First-principles data

At the transition-state theory on HSE06-D3(BJ)//r²SCAN+rVV10 (no better than guessing on published processes) level, the initial uptake of GeH4 with no inhibitor on bare Si(100), with buckled dimers (p(2×2)) versus amorphous Si2N2O with 1.7 NH2, 3.4 OH and 3.4 NH per nm² (precursor pressure at the surface 10 Pa) (remark: r2SCAN+rVV10 missed its lab check on sticking probabilities; first steps on ideal surfaces, not a film's selectivity; one patch of a glass that a learned potential made; the slab has a lower form; this approach missed its lab check on selectivity; uptake on bare Si may be too low) shows a log10 of the uptake rate on bare Si over that on Si2N2O (400 °C) of 11.8, a log10 of the uptake rate on bare Si over that on Si2N2O (500 °C) of 10.4 and a log10 of the uptake rate on bare Si over that on Si2N2O (600 °C) of 8.9.